molybdenum cluster (n = 3) on a bare TiN(111) substrate with an titanium-terminated surface (minimum-energy configuration found, non-reacted with the surface) was studied in RPBE (remark: the same calculation in r2SCAN+rVV10 missed its lab check; the slab's magnetism may be an artefact), where its E/atom above the bulk metal equals 0.97 eV and its E_b/n relative to isolated gas-phase atoms (positive = bound) equals 4.68 eV. a 6-atom Rh cluster on α-cristobalite SiO2(101) with 2.4 OSiMe3 and 2.4 OH per nm² (lowest form found, unreacted with the surface) was studied in DFT-PBEsol (remark: the same calculation in r2SCAN+rVV10 missed its lab check; may include a change of the surface itself; an atom lies within the surface), where its E/atom above the bulk metal equals 2.67 eV and its E_b/n relative to isolated gas-phase atoms (positive = bound) equals 4.01 eV. Within rev-vdW-DF2, Ni_4 on clean monoclinic HfO₂(1̄11) (minimum-energy configuration found, non-reacted with the surface) (remark: the same calculation in r2SCAN+rVV10 missed its lab check) is found to have an E/atom above the bulk metal of 1.58 eV and an E_2 + E_2 − E_N (adsorbed clusters, N the total number of atoms) of 1.79 eV. Within rev-vdW-DF2, Ag6 cluster on freestanding monolayer MoS₂ with one in 16 top S atoms missing (minimum-energy configuration found, non-reacted with the surface) (remark: the same calculation in r2SCAN+rVV10 missed its lab check) is found to have an E/atom above the bulk metal of 0.91 eV and an E_b/n relative to isolated gas-phase atoms (positive = bound) of 1.86 eV. Within r²SCAN+rVV10, a 4-atom Ru cluster on Si(111), with one CH3 on each top Si atom (lowest form found, unreacted with the surface) (remark: this method missed its lab check) is found to have an E/atom above the bulk metal of 3.80 eV and an E_b/n relative to isolated gas-phase atoms (positive = bound) of 2.88 eV.